First-principles data

YF3(010), reaction Y* + 3 F* + 3 C2H6(g) → Y vacancy + Y(C2H5)3(g) + 3 HF(g) at a top Y atom (originally bonded to 8 F), 1.66 nm² cell by ωB97M-V//r2SCAN+rVV10 (remark: r2SCAN+rVV10 missed its lab check on which materials etch) → overall reaction energy, normalized per atom removed 14.85 eV
(110) MgF2 surface, reaction Mg* + 2 F* + SiCl4(g) → Mg vacancy + MgFCl(g) + SiFCl3(g) at a top Mg atom (originally bonded to 5 F), surface area of 1.58 nm² per cell by HSE06-D3(BJ)//r2SCAN+rVV10 (remark: r2SCAN+rVV10 missed its lab check on which materials etch) → overall reaction energy, normalized per atom removed 5.25 eV
Al2O3 bulk phase in R-3c, etch reaction 1/2 Al2O3(s) + 3 CH3COOH(g) → Al(CH3COO)3(g) + 1.5 H2O(g) by RPBE//r2SCAN+rVV10 (remark: only r2SCAN+rVV10 has a lab check's verdict) → overall reaction energy, normalized per atom removed 0.02 eV
bulk MgCl2 in R-3m, etch reaction MgCl2(s) + 2 THF(g) → MgCl2(THF)2(g) by ωB97M-V//r2SCAN+rVV10 (remark: only r2SCAN+rVV10 has a lab check's verdict) → overall reaction energy, normalized per atom removed 0.23 eV
chlorinated monoclinic HfO2(-111), with 9.2 Cl per nm², reaction Hf* + 4 Cl* + HI(g) → Hf vacancy + HfCl3I(g) + HCl(g) at a top Hf atom (originally bonded to 4 O and 3 Cl), 1.31 nm² cell by RPBE//r2SCAN+rVV10 (remark: r2SCAN+rVV10 missed its lab check on which materials etch; includes the strain of a crowded layer; may include a rearrangement of the surface) → overall reaction energy, normalized per atom removed -2.29 eV
β-ZrF4(100) surface, reaction Zr* + 4 F* + 2 THF(g) → Zr vacancy + ZrF4(THF)2(g) at a top Zr atom (originally bonded to 6 F), surface area of 1.54 nm² per cell by ωB97M-V//r2SCAN+rVV10 (remark: not checked against measurements) → overall reaction energy, normalized per atom removed 1.52 eV
amorphous form of HfF4, reaction Hf* + 4 F* + 4 Al(CH3)3(g) → Hf vacancy + Hf(CH3)4(g) + 4 AlF(CH3)2(g) at a top Hf atom (originally bonded to 6 F), surface area of 1.39 nm² per cell by r2SCAN+rVV10 (remark: this method missed its lab check on which materials etch; one site of one small amorphous model) → overall reaction energy, normalized per atom removed 4.17 eV
CoCl2 bulk phase in R-3m, etch reaction CoCl2(s) + CH3CN(g) → CoCl2(CH3CN)(g) by r2SCAN+rVV10 → overall reaction energy, normalized per atom removed 1.29 eV
(100) HfF4 surface, reaction Hf* + 4 F* + 3 HI(g) → Hf vacancy + HfFI3(g) + 3 HF(g) at a top Hf atom (originally bonded to 6 F), surface area of 1.52 nm² per cell by rev-vdW-DF2//r2SCAN+rVV10 (remark: r2SCAN+rVV10 missed its lab check on which materials etch) → overall reaction energy, normalized per atom removed 3.78 eV
fluorinated monoclinic ZrO2(-111), with 18.0 F per nm², reaction Zr* + 4 F* + 2 CH3OH(g) → Zr vacancy + ZrF2(OCH3)2(g) + 2 HF(g) at a top Zr atom (originally bonded to already come out onto the surface, 6.4 Å from its site, and has 6 F), in a rebuilt form of the surface, 1.33 nm² cell by r2SCAN+rVV10 (remark: this method missed its lab check on which materials etch; the surface has many rebuilt forms, and lower ones may exist; the surface is metastable, as it has a lower form) → overall reaction energy, normalized per atom removed 3.36 eV
Cu(111) + adatom, reaction Cu* + 2 HCl(g) + PMe3(g) → CuCl2(PMe3)(g) + H2(g) at the added Cu atom (originally bonded to 3 Cu), surface area of 1.37 nm² per cell by r2SCAN+rVV10 (remark: not checked against measurements) → overall reaction energy, normalized per atom removed -1.42 eV
InF3(01-12), reaction In* + 3 F* + 3 HNMe2(g) → In vacancy + In(NMe2)3(g) + 3 HF(g) at a top In atom (originally bonded to 6 F), 1.17 nm² cell by HSE06-D3(BJ)//r2SCAN+rVV10 (remark: r2SCAN+rVV10 missed its lab check on which materials etch) → overall reaction energy, normalized per atom removed 6.47 eV
GaF3(01-12) at its fivefold site, reaction Ga* + 3 F* + H(Me2amd)(g) → Ga vacancy + GaF2(Me2amd)(g) + HF(g) (Me2amd = N,N'-dimethylacetamidinate) at a top Ga atom (originally bonded to 5 F), 2.01 nm² cell by r2SCAN+rVV10 (remark: this method missed its lab check on which materials etch) → overall reaction energy, normalized per atom removed 4.02 eV
α-AlF3(11-20), reaction Al* + 3 F* + 3 H2(g) → Al vacancy + AlH3(g) + 3 HF(g) at a top Al atom (originally bonded to 5 F), 1.39 nm² cell by RPBE//r2SCAN+rVV10 (remark: r2SCAN+rVV10 missed its lab check on which materials etch) → overall reaction energy, normalized per atom removed 7.03 eV
CuCl2 bulk phase in C2/m, etch reaction CuCl2(s) + CH4(g) → CuCl(CH3)(g) + HCl(g) by rev-vdW-DF2//r2SCAN+rVV10 (remark: only r2SCAN+rVV10 has a lab check's verdict) → overall reaction energy, normalized per atom removed 2.98 eV
(0001) LaF3 surface, reaction La* + 3 F* + 3 SiBr4(g) → La vacancy + LaBr3(g) + 3 SiFBr3(g) at a top La atom (originally bonded to 9 F), surface area of 1.33 nm² per cell by rev-vdW-DF2//r2SCAN+rVV10 (remark: r2SCAN+rVV10 missed its lab check on which materials etch) → overall reaction energy, normalized per atom removed 4.11 eV
ScF3(100) at its sixfold site, reaction Sc* + 3 F* + 2 CH4(g) → Sc vacancy + ScF(CH3)2(g) + 2 HF(g) at a top Sc atom (originally bonded to 6 F), 1.62 nm² cell by rev-vdW-DF2//r2SCAN+rVV10 (remark: r2SCAN+rVV10 missed its lab check on which materials etch; includes a rearrangement of the surface; the vacancy's form may be peculiar to r2SCAN+rVV10) → overall reaction energy, normalized per atom removed 9.63 eV
Ir(111) + adatom, reaction Ir* + 2 HCOOH(g) → Ir(HCOO)2(g) + H2(g) at the added Ir atom (originally bonded to 3 Ir), surface area of 1.59 nm² per cell by rev-vdW-DF2//r2SCAN+rVV10 (remark: not checked against measurements; its electronic state is in doubt) → overall reaction energy, normalized per atom removed 2.09 eV
fluorinated wurtzite ZnO(10-10), with 11.9 F per nm², reaction Zn* + 2 F* + 2 CH3CN(g) → Zn vacancy + ZnF2(CH3CN)2(g) at a top Zn atom (originally bonded to 4 F and 1 O), 1.34 nm² cell by r2SCAN+rVV10 (remark: not checked against measurements; the surface is metastable, as it has a lower form) → overall reaction energy, normalized per atom removed 1.49 eV
(10-14) MnCl2 surface, reaction Mn* + 2 Cl* + Hhfac(g) → Mn vacancy + MnCl(hfac)(g) + HCl(g) at a top Mn atom (originally bonded to 5 Cl), surface area of 1.58 nm² per cell by rev-vdW-DF2//r2SCAN+rVV10 (remark: r2SCAN+rVV10 missed its lab check on which materials etch) → overall reaction energy, normalized per atom removed 2.20 eV
(111) CaF2 surface, reaction Ca* + 2 F* + 2 Al(CH3)3(g) → Ca vacancy + Ca(CH3)2(g) + 2 AlF(CH3)2(g) at a top Ca atom (originally bonded to 7 F), surface area of 1.52 nm² per cell by r2SCAN+rVV10 (remark: this method missed its lab check on which materials etch) → overall reaction energy, normalized per atom removed 7.83 eV
Y2O3 bulk phase in Ia-3, etch reaction 1/2 Y2O3(s) + 3 HCl(g) + 2 CO(g) → YCl3(CO)2(g) + 1.5 H2O(g) by r2SCAN+rVV10 → overall reaction energy, normalized per atom removed -0.02 eV
ZnF2(110) with one added ZnF2 unit, reaction Zn* + 2 F* + 2 Hhfac(g) → Zn(hfac)2(g) + 2 HF(g) at the added Zn atom (originally bonded to 5 F), 1.65 nm² cell by ωB97M-V//r2SCAN+rVV10 (remark: r2SCAN+rVV10 missed its lab check on which materials etch; a structure isn't fully relaxed) → overall reaction energy, normalized per atom removed 1.07 eV
NiO bulk phase in Fm-3m, etch reaction NiO(s) + 2 H(Me2amd)(g) → Ni(Me2amd)2(g) + H2O(g) (Me2amd = N,N'-dimethylacetamidinate) by RPBE//r2SCAN+rVV10 (remark: only r2SCAN+rVV10 has a lab check's verdict) → overall reaction energy, normalized per atom removed 0.14 eV